Calculated properties

formula & symmetry & system & theory & result & lab value \\
\hline
Zn$_3$Mn & No. 194 & +1% uniaxial strain along [1-100] & CHGNet 0.3.0 (machine-learned potential) & strain energy per atom 0.121 meV per atom; stress along the uniaxial loading direction (positive for tension) 0.298 GPa & - \\
fluorite-type platinum dialuminide & - & - & PET-MAD-S 1.6 (machine-learned potential) & isotropic aggregate V$_P$ 4.620 km s⁻¹; isotropic aggregate V$_S$ 2.039 km s⁻¹; Debye temperature Θ$_D$ from the average sound velocity 265.3 K & - \\
Al$_4$WTi & No. 38 & +1% uniaxial strain along [001] & PBEsol & electronic density of states near the Fermi level (within about 0.2 eV) 0.613 states/eV per atom; strain energy per atom 0.708 meV per atom; stress along the uniaxial loading direction (positive for tension) 1.336 GPa & - \\
Re$_3$N & No. 187 & +3% biaxial strain in the (11-20) plane & PBEsol & relative change in the (11-20) interplanar spacing -2.019 % & - \\
Fe$_3$Mn & No. 25 & -0.8% biaxial strain in the (010) plane & r²SCAN & volume per atom 9.9 A^3/atom & - \\
cubic lead zirconate & No. 221 & - & r²SCAN & incompressibility 172 GPa & PbZrO3 (orthorhombic perovskite, Pbam): bulk modulus 154 GPa \\
NiCo$_2$Fe$_3$ & No. 65 & - & PBE & electronic density of states near the Fermi level (within about 0.2 eV) 0.990 states/eV per atom; spin polarisation near the Fermi level -72.41 %; largest on-site spin moment 2.738 Bohr magnetons & - \\
Ga4TeSeS2 & P3m1 & +0.8% biaxial strain in the (0001) plane & PBE+D3(BJ) & strain energy per atom 0.943 meV per atom; mean in-plane stress σ$_∥$ (positive = tensile) 0.858 GPa & - \\